VSeCl in C2/m was studied in rVV10 (remark: without LO-TO splitting), where its top optical phonon equals 363 cm-1.
Within HSE06, CdB in R-3m is found to have a volume of 13.6 Å³/atom.